Simulation summary

| formula | case | functional | remark | transition-state destabilization relative to the clean surface, both energies referenced to the gas (positive = less stable) [eV] |
|---|---|---|---|---|
| reaction HCOOH* → HCO* + OH* on Ru(0001) precovered with 1.3 dmbd per nm² | 1.59 nm² cell, dmbd: 2,3-dimethylbutadiene | rev-vdW-DF2 | this method missed its lab check on clean surfaces' barriers; the clean surface's cell may differ in width | -0.05 |
| dissociation of adsorbed ScBr$_3$ into adsorbed ScBr$_2$ and Br on CH$_3$-precovered Al/Sc-terminated Al$_3$Sc(111) (8.6 CH$_3$/nm²) | periodic surface cell of 1.16 square nanometres | rev-vdW-DF2 | this method missed its lab check on clean surfaces' barriers; the barrier may be too high, as the path starts above the reactants' lowest state; the saddle has no imaginary mode on a rigid slab; it binds differently on the clean surface | 2.69 |